Calculated properties

r²SCAN on HSE06 geometries run on A-La2O3, Co atom occupying a La lattice site (Co_La), charge 0, spin 2, about Cs symmetry, nucleus: La with 7 O at 2.36 to 2.73 Å, 3.96 Å from the atom with the most spin, mean of 2 alike (remark: hardly checked against measurements for such a metal; the isotropic part lacks core polarization) finished: isotropic HFCC for lanthanum-139 = 5.97 MHz, anisotropic HF constant b of ¹³⁹La (defined by A∥ = a + 2b) = 1.08 MHz
r²SCAN+rVV10 run on MnCl2 bulk phase (space group R-3m), etch reaction MnCl2(s) + N2H4(g) → MnCl2(N2H4)(g) finished: overall reaction energy, normalized per atom removed = 1.13 eV
HISS run on c-In2O3, O-site vacancy paired with a Hf atom occupying an In lattice site (V_O–Hf_In), on In bonded to 6 O at 2.19 Å on average, magnetization 0 μB per cell at charge +3 and 1 μB per cell at charge +2 (remark: the pair isn't bound at some charges; the host also self-traps holes; such values missed their lab check) finished: vertical emission energy for radiative hole capture at charge state +2 = 2.02 eV
LAK on r²SCAN geometries run on SiGe (F-43m) with Mg on 6.25% of the Ge sites (1.5×10²¹ cm⁻³), ordered alloy, periodic array of neutral dopants, at the undoped r2SCAN lattice, no spin-orbit coupling (remark: not checked against measurements) finished: energy of the VBM above the Fermi level for the undoped host at the same hole concentration, assuming rigid bands = 0.660 eV, D(E_F) for rigid bands of the pure host at matched hole density = 7.8e+21 per eV per cm³
ωB97M-V/SMD//B3LYP-D4 run on aqueous-phase oxidation of In(OH)2(H2O)-PH2 (a model cluster for InP) with Br2 at the In-P bond, 3 additional explicit water molecules, 1 M etchant, stepwise oxidation (remark: this method missed its lab check; rough, as its top isn't a saddle; the metal has fewer neighbors than in many solids, so may react far more easily than its film; the metal may hold too few waters; ωB97M-V's barriers on metals are below measured ones) finished: gas-phase electronic contribution to ΔG‡ at 25 °C = -163.1 kJ/mol, continuum solvation contribution to ΔG‡ at 25 °C = 100.9 kJ/mol, zero-point energy contribution to the Gibbs free energy of activation at 25 °C = 9.9 kJ/mol, thermal contribution to the activation enthalpy (excluding zero-point energy) at 25 °C = -5.1 kJ/mol, contribution of the entropy of activation to ΔG‡ at 25 °C (−TΔS‡) = 67.5 kJ/mol
hybrid DFT (HSE06) run on hafnon (HfSiO4), H interstitial paired with a La atom occupying a Hf lattice site (H_i–La_Hf), charge-state-specific ground-state geometry (remark: the supercell may bias an open shell's anisotropy; a charge isn't stable at this strain; not checked against measurements) finished: ΔE_form (+2% biaxial strain, (001) plane, q = +1, E_F at VBM) = -575 meV
r²SCAN on HSE06 geometries run on hexagonal GaN, Ga-site vacancy paired with a Sc atom occupying a Ga lattice site (V_Ga–Sc_Ga), charge -1, spin 1, about Cs symmetry, nucleus: Ga with 4 N at 1.85 to 1.98 Å, 3.31 Å from the atom with the most spin, mean of 2 alike finished: C_Q(⁶⁹Ga) = -23.8 MHz, spin density integrated over the atom's Voronoi cell = -0.001 electrons
DD-r²SCAN run on monoclinic HfO2, Si atom occupying a Hf lattice site paired with a Si atom occupying a Hf lattice site (Si_Hf–Si_Hf), spin-polarized, total moment 0 μB at charge state -2 and 1 μB at charge state -3, not the lowest-energy structure but a metastable one at charge state -2 (remark: a lower electronic state was found; one charge is never the lowest (negative U); the pair isn't bound at some charges; from an extrapolated curve; such values missed their lab check) finished: reorganization energy in charge state -3, from the optimized geometry of charge state -2 = 3.06 eV
harmonic transition-state theory on RPBE//rev-vdW-DF2 run on reaction Si3H8* → SiH3SiH2* + SiH3* on Co/Si-terminated CoSi(100) precovered with 1.9 (EtCp) per nm², A = 1.56 nm² (remark: it may split as it lands) finished: log10(k_1/s⁻¹), forward step, T = 200 °C = 7.6, log10(k_1/s⁻¹), forward step, T = 300 °C = 8.5, log10(k_1/s⁻¹), forward step, T = 400 °C = 9.1
DFT (r2SCAN) run on S-decorated Σ9 (114)[1-10] symmetric tilt grain boundary in bcc W, interstitial solute, N/A = 1.17 nm⁻² finished: smallest distance between an sulfur atom and any tungsten atom = 2.34 angstrom, Bader charge on the sulfur solute = -1.21 e, extra boundary-normal displacement of the grains compared with the clean boundary (positive = expansion) = 0.10 angstrom
binary-encounter-Bethe (BEB) theory on G0W0 levels//ωB97X-D3(BJ) run on gaseous Te(OiPr)2, name: diisopropoxotellurium (remark: not checked against measurements) finished: Maxwellian-averaged ionization rate coefficient at an electron temperature of 2 eV = 9.4e-16 m³/s, Maxwellian-averaged ionization rate coefficient at an electron temperature of 3 eV = 6.4e-15 m³/s, Maxwellian-averaged ionization rate coefficient at an electron temperature of 5 eV = 3.8e-14 m³/s, Maxwellian-averaged ionization rate coefficient at an electron temperature of 10 eV = 1.9e-13 m³/s
r²SCAN+rVV10 run on non-crystalline GeO2, one triplet O2 molecule, lowest-energy solute site in one amorphous cell, centred 3.22 Å from the nearest atom of the solute-free host, minimum solute–host separation r(O–O) = 3.14 Å (remark: not checked against measurements; a learned potential made the glass; the search can miss sites where the gas takes an electron or reacts) finished: solution energy E_sol (gas-phase reference, negative = bound) = -0.28 eV, zero-point correction to the dissolution energy = 0.02 eV
HSE06 on r²SCAN geometries run on a-In–Ga–Zn–O with cation ratio In:Ga:Zn = 1:1:2, O atom (bonded to 4 Zn; 3.84 Å from the defect) at an O vacancy with one H 2.1 Å away (charge -1; as H on metal; the missing O was bonded to 1 Ga and 3 Zn; the metals nearest to the vacant site are Ga at 1.5 Å, Zn at 1.7 Å, Zn at 1.8 Å, Zn at 2.0 Å and Zn at 3.3 Å) (remark: such values missed their lab check; a learned potential made the glass; it may ionize in a larger cell; metals trap two of the electrons, and in HSE06 such forms are almost never as stable as charge +1) finished: oxygen-17 quadrupolar coupling C_Q = 2.76 MHz
ωB97M-V/SMD//B3LYP-D4 run on cleavage of the Si–N bond by aqueous HF2⁻ in the SiF3-NHCH3 cluster model of SiCN, 3 added explicit waters, c(etchant) = 1 mol/L, along the associative path (remark: this method missed its lab check; no saddle was found, so a constrained structure stands in for it; in ωB97M-V/SMD it lies below a neighboring minimum, so is no barrier from that side) finished: ΔG‡(TS1) vs. separated reactants (Si–F formation, 25 °C) = 24.5 kJ/mol
DFT (r2SCAN) run on amorphous Ga-Zn oxide (Ga:Zn = 2:1), Zn atom (bonded to 5 O; to 4 O without the defect; 3.34 Å from the defect) at an O vacancy with one H 3.6 Å away (charge -1; as H on metal; the missing O was bonded to 2 Ga and 1 Zn; the metals nearest to the vacant site are Ga at 1.5 Å, Ga at 1.6 Å, Zn at 2.1 Å, Ga at 3.2 Å and Ga at 3.2 Å) (remark: such values missed their lab check; a learned potential made the glass; metals trap two of the electrons; includes a lasting rearrangement of the glass; the sign means little, as η is near 1) finished: ⁶⁷Zn quadrupole coupling C_Q (eQV_zz/h) = 15.7 MHz, asymmetry η_Q of the quadrupole coupling tensor = 0.99
ωB97M-V/SMD//B3LYP-D4 run on third saddle point on the path for oxidation of the In-P bond of the In(OH)2(H2O)-PH2 cluster (InP model) by H2O2 in water, 2 further explicit waters, etchant at 1 mol/L, multistep oxidation; at this point: 2 H transfers finished: Wiberg bond order (WBO) of the indium–phosphorus bond to the leaving group = 0.69, IAO atomic charge at the In centre = 1.40 e, IAO partial charge of the leaving phosphorus atom = 0.87 e
HSE06-D3//r²SCAN+rVV10 run on Mo(CO)6 adsorbate on a clean wurtzite ZnO(10-10) slab, non-dissociative adsorption, θ = 0.75 nm⁻² (remark: not checked against measurements) finished: adsorption energy, defined as E(adsorbate/surface) − E(surface) − E(free adsorbate) = -1.48 eV
r²SCAN molecular dynamics run on free-standing SLG, recoil ejection of C from the surface, topmost C, 3-fold coordinated to C atoms of the surface, recoiling along the outward normal with an initial 21.82 eV, lateral cell area 3.91 nm², 0 K, single MD trajectory finished: normal kinetic energy of the C atom at 36.93 fs = 1.67 eV, normal kinetic energy of the C atom at 47.67 fs = 1.48 eV
PBE0-D3(BJ)/SMD//B3LYP-D4 run on cleavage of the Si–O bond by aqueous H2F3⁻ in the Si(OSiH3)(OH)2-OH cluster model of SiO2, with 3 extra explicit water molecules and 1 M etchant, via an associative route other than the lowest route identified (remark: this method missed its lab check) finished: Δ‡G at 25 °C (greatest increase from the reactants or any preceding local minimum) = 47.6 kJ/mol
r²SCAN+rVV10 run on 5-atom Pd cluster on the bare, p(2×2)-reconstructed Si(100) surface with buckled dimers, lowest-energy geometry found, no chemical reaction with the support (remark: this method missed its lab check; an atom lies within the surface; includes the cost of raising sunken adatoms to the surface; the intact adatom is only metastable; rests on an intact structure that is metastable against reacting with the surface; the flat form isn't level) finished: average adatom–adatom binding energy per atom of the cluster, isolated-adatom reference (positive = attractive) = 0.20 eV, detachment energy of one atom to an isolated adatom = 0.05 eV
DFT (r2SCAN) run on a-In–Ga–Zn–O with cation ratio In:Ga:Zn = 3:1:1, In atom (bonded to 6 O; 3.54 Å from the defect) at an O vacancy holding one H (charge -1; as H on metal; the missing O was bonded to 3 In and 1 Zn; nearest metals In at 2.0 Å, Zn at 2.2 Å, In at 2.3 Å, In at 2.3 Å and Ga at 3.0 Å) (remark: such values missed their lab check, which had only other elements; a learned potential made the glass; it may ionize in a larger cell; metals trap two of the electrons, and in HSE06 such forms are almost never as stable as charge +1; includes a lasting rearrangement of the glass) finished: ¹¹⁵In nuclear quadrupole coupling constant (C_Q) = -114 MHz, asymmetry η_Q of the quadrupole coupling tensor = 0.48
RPBE on r²SCAN geometries run on MoSi2 (space group I4/mmm), Fe migration by the vacancy mechanism, on Mo's site, paired with a vacancy of Mo, rich limits set by the pure elements or spontaneous vacancies, ignoring other compounds (remark: the same calculation in r2SCAN missed its lab check; may not be converged with the cell's size; an upper bound; diffusion in real samples may be far faster) finished: activation energy for diffusion including vacancy formation in the molybdenum-rich limit = 9.24 eV, activation energy for diffusion including vacancy formation in the silicon-rich limit = 7.85 eV
rev-vdW-DF2 run on amorphous InGaZnO4 with 6.9 OH per nm², band of the Si-O stretch of O bonded to Ga and Si (one mode per cell) at the reacting site before the step O-H* + O-SiH2(NEt2)* → (O)2SiH2* + HNEt2 (earlier: SiH2(NEt2)2 binds at O-H and loses NEt2 as HNEt2), 1.2 nm² cell (remark: not checked against measurements; one small patch, and a learned potential made the glass) finished: absolute IR intensity A per cell (E-field perpendicular to the surface) = 16 km/mol
BEEF-vdW on rev-vdW-DF2 geometries run on pristine RuO2(110), ordered monolayer of the alcohol C8H18O (R-OH → RO* + H*, R = octyl, H* on a surface anion) (remark: not checked against measurements; r2SCAN+rVV10's magnetism here may be an artefact; a small difference, which magnifies errors; at one density or more, without spin, though the layer may be magnetic) finished: differential reaction energy per molecule from 2.55 to 3.40 molecules/nm² (negative = favorable) = -1.5 eV
rev-vdW-DF2//r²SCAN+rVV10 run on C(110):H diamond, reaction Cl(g) + H* → HCl(g) (abstraction by a radical) at a surface C atom, surface supercell of 1.07 nm² (remark: not checked against measurements) finished: energy change on going from the separated reactants to the separated products = -0.37 eV
rev-vdW-DF2 run on reaction AlH(CH3)2* → Al(CH3)2* + H* on Al-terminated θ-CuAl2(001) precovered with 2.2 Me-amd per nm², 1.83 nm² cell, Me-amd: N,N'-dimethylacetamidinate (remark: the layer has a lower arrangement that the search missed) finished: stretched Al-H bond length in the TS geometry (bond breaking) = 2.60 angstrom, ν_imag of the transition state (magnitude, slab frozen) = 108 cm-1, transition-state net Bader charge of the adsorbate = -0.82 e, ZPE(TS) − ZPE(reactant state) = -0.05 eV
DFT (r2SCAN) run on 3C-SiC, H interstitial paired with a P atom occupying a Si lattice site (H_i–P_Si), 3C polytype, charge 0, C3v symmetry, local vibrational mode: the 4th highest of 4 found about its light atoms, mostly of atoms other than the defect's H and P, in a phonon gap (remark: its lab check passed, but had no case like this; the defect has a further local mode, which wasn't calculated) finished: harmonic wavenumber = 687 cm-1, harmonic wavenumber for ¹²C → ¹³C isotopic substitution at a site 1.90 Å from the P atom of the defect = 671 cm-1
r²SCAN ΔSCF on HSE06 geometries run on Al2O3/4H-SiC(0001) stack, O atom (bonded to 4 Al at 1.86 to 2.18 Å; 4.3 Å from the defect's centre; 3.1 Å into the amorphous Al2O3 from the interface at the Si face (0001) of 4H-SiC) at an O vacancy (charge 0; 5.3 Å into the amorphous Al2O3 from the interface at the C face (000-1) of 4H-SiC) in a stack (remark: atoms' shifts narrowly missed their lab check; one small model of the interface) finished: O 1s binding energy shift relative to the average inside the defect-free amorphous Al2O3 = -0.36 eV
r²SCAN+rVV10 run on initially bare Nb(110), after adsorbing 4.3 H per nm², 0.92 nm² cell (remark: from a provisional projection) finished: average H–Nb ICOHP of added H bonded to 3 Nb = -1.66 eV, mean ICOBI per H–Nb bond, added H with 3 Nb neighbors = 0.25
DFT (r2SCAN) run on InGaZnO4 (R3m) with W on 4% of the Ga sites (4.9×10²⁰ cm⁻³), crystal with Ga and Zn in separate layers, periodic array of neutral dopants, at the undoped r2SCAN lattice, site symmetry 3m, no spin-orbit coupling (remark: the same calculation in HSE06 missed its lab check; another form is close in energy, and other methods may prefer it) finished: theoretical Δ(E_C − E_V) of the pristine host with the same density n of jellium-compensated electrons = -0.001 eV, increase in the optical gap ΔE_g,opt (undoped host, equal electron density in jellium) = 0.795 eV, Drude effective mass of the pure host with as many conduction electrons on a homogeneous positive background = 0.354 m_e, bare plasma energy of the jellium-doped host at the same electron density = 1.38 eV
harmonic transition-state theory on RPBE//rev-vdW-DF2 run on Si2Cl6* dissociation to 2 SiCl3* on NiSi(111) (mixed Ni/Si termination) with a PF3 coverage of 2.6 nm⁻², A = 1.16 nm² (remark: only an estimate, as no saddle converged; may be too fast, as any rise to the separated fragments isn't counted; further bonds break past the saddle) finished: log10 of the reactive uptake coefficient at 300 °C, excluding site blocking by the layer = -35.9
RPBE run on a 6-atom Mn cluster on Cu(100), lowest form found, unreacted with the surface (remark: the same calculation in r2SCAN+rVV10 missed its lab check; a larger cell may hold a lower, longer shape) finished: average adatom–adatom binding energy per atom of the cluster, isolated-adatom reference (positive = attractive) = 0.41 eV, detachment energy of one atom to an isolated adatom = 0.61 eV, per-atom atomisation energy of the adsorbed cluster into gas-phase atoms, leaving the clean slab = 2.56 eV, dissociation energy into adsorbed 4-atom and 2-atom clusters = 0.67 eV, dissociation energy into adsorbed 3-atom and 3-atom clusters = 0.88 eV